With HSE06 on r2SCAN+rVV10 geometries, we obtain for a free-standing (100) film of 6 cation layers cut from polar orthorhombic (Pca21) HfO2 (polar axis c, 2×1 cell, bare) (remark: not checked against measurements; the k-mesh can miss a band edge) an electron affinity (from the bulk band edge, mean of both faces) of 2.64 eV.